DFT results

With DFT-PBEsol, we obtain for Si₅C₃ in I-42m (+1.5% axial strain in the [001] direction) a strain energy Es of 1.880 meV atom⁻¹ and a tension-positive uniaxial stress of 3.393 GPa.

With OFR2, we obtain for RhPt2Zn in Cmmm (-1.5% biaxial strain in the (001) plane) (remark: doubtful) a strain energy Es of 9.276 meV atom⁻¹.

Calculations on Cu₂CdSiS₂Te₂ in C2 (-1% axial strain in the [001] direction) with BEEF-vdW yield a strain energy Es of 0.311 meV atom⁻¹ and a tension-positive uniaxial stress of -0.407 GPa.

With PET-MAD-S 1.6 (machine-learned potential), we obtain for MgAg2Al2 in C2/m (+2.4% biaxial strain in the (001) plane) a strain energy Es of 8.522 meV atom⁻¹ and a half-trace of the in-plane stress tensor (compression negative) of 3.249 GPa.